First-principles data

## alpha-quartz silica in #154, As atom occupying a Si lattice site adjacent to a N atom occupying an O lattice site, charge +1, spin 1/2, about C1 symmetry, nucleus: O with 1 Si at 1.67 Å and 1 As at 1.68 Å, 2.75 Å from the atom with the most spin
hybrid DFT (HSE06) results
isotropic ¹⁷O hyperfine coupling a: -9.64 MHz
axial ¹⁷O hyperfine coupling b (A∥ = a + 2b): -4.99 MHz
quadrupole coupling eQVzz/h of ¹⁷O: -8.78 MHz
field-gradient asymmetry η: 0.30
net spin on the atom (in its Voronoi cell): 0.024 electrons
net s spin on the atom (in its PAW sphere): 0.001 electrons